When Au3PtPd4 (I4/mmm) is calculated with r2SCAN, the reflectance (λ = 450 nm) is 58 %, the reflectance (λ = 550 nm) is 63 %, the reflectance (λ = 633 nm) is 66 % and the reflectance (λ = 650 nm) is 67 %. We ran r2SCAN on SrRh2InSn (P4/nmm) and found that its reflectance (λ = 450 nm) is 55 %, its reflectance (λ = 550 nm) is 53 %, its reflectance (λ = 633 nm) is 61 % and its reflectance (λ = 650 nm) is 62 %. We ran r2SCAN on Ta2NiCaN4 (Cmcm) and found that its reflectance (λ = 450 nm) is 40 %, its reflectance (λ = 550 nm) is 41 %, its reflectance (λ = 633 nm) is 38 % and its reflectance (λ = 650 nm) is 37 %. We ran r2SCAN on Ga6YLa (P-6m2) and found that its reflectance (λ = 450 nm) is 63 %, its reflectance (λ = 550 nm) is 68 %, its reflectance (λ = 633 nm) is 69 % and its reflectance (λ = 650 nm) is 69 %.